| compound | space group | system | theory | remark | result |
|---|---|---|---|---|---|
| diamond cubic silicon | Fd3̄m | magnesium substitutional (MgSi) | DD-RSH-CAM | this charge state isn't settled | nearest-neighbour Mg–Si distance, charge state +1 2.51 Å; off-center displacement of Mg (charge state +1) 0.11 Å; nearest-neighbour Mg–Si distance, charge state 0 2.47 Å; off-center displacement of Mg (charge state 0) 0.17 Å; nearest-neighbour Mg–Si distance, charge state -1 2.47 Å; off-center displacement of Mg (charge state -1) 0.14 Å |
| zinc-blende GeSi | - | substitutional magnesium on the germanium site (MgGe) | DD-RSH-CAM | - | nearest-neighbour Mg–Si distance, charge state 0 2.45 Å; off-center displacement of Mg (charge state 0) 0.14 Å |